DFT results

[B2GP-PLYP-D3(BJ)//ωB97X-D3(BJ)] gas-phase dissociative attachment (e + Nb(NH2)5 → NH2 + Nb(NH2)4⁻) (remark: not checked against measurements; a ground state's spin is unsure): Eth (thermochemical, 0 K) = 3.25 eV
[r2SCAN-D4//ωB97X-D3(BJ)] the gas-phase dissociative electron attachment e⁻ + CuF → Cu⁻ + F (remark: not checked against measurements): Eth (thermochemical, 0 K) = 2.95 eV
[PBE0-D3(BJ)//ωB97X-D3(BJ)] gas-phase dissociative ionization e⁻ + GaMe(NMe3) → Ga(NMe3)⁺ + CH3 + 2 e⁻ (remark: not checked against measurements): Eth (thermochemical, 0 K) = 7.29 eV
[PBE0-D3(BJ)//ωB97X-D3(BJ)] the gas-phase dissociative electron attachment e⁻ + FeOCl → FeCl⁻ + O (remark: not checked against measurements; a ground state's spin is unsure): Eth (thermochemical, 0 K) = 2.92 eV